Computed values

Ca2N2Pt in #139 by a search for hops corrected in HSE06 (with a learned potential, which alone relaxed some or all structures) => HSE06 diffusion barrier for interstitial copper along the most favourable path 0.215 eV